Calculated properties

We ran HSE06 on K₂Hf₃O₆(O₂) (Cmcm, orthorhombic) and found that its net spin moment is 0.00 μB/atom.
We ran r2SCAN+rVV10 on Si₃As₂S₃ (Imm2, orthorhombic) and found that its net spin moment is 0.00 μB/atom.
When Y2BiSbTe2 (P4/nmm) is calculated with r2SCAN+rVV10, the net spin moment is 0.00 μB/atom.
When MgSc₃Zr₂N₆ (C2/m, monoclinic) is calculated with r2SCAN, the net spin moment is 0.00 μB/atom.